{"formula": "4H-SiC", "case": "Si on the C site neighboring a vacant C site (SiC–VC), 4H polytype, charge -1, spin 1/2, on the quasi-cubic site of C and the quasi-cubic site of C, about C1 symmetry, nucleus: C with 4 Si at 1.87 to 1.96 Å, 4.64 Å from the atom with the most spin, mean of 2 alike", "xc": "DD-PBE0 on HSE06 geometries", "isotropic HFCC for ¹³C [MHz]": 53.2, "anisotropic ¹³C HFC A_aniso (A∥ = A_iso + 2A_aniso) [MHz]": 4.54, "Voronoi spin population of the atom [electrons]": 0.061}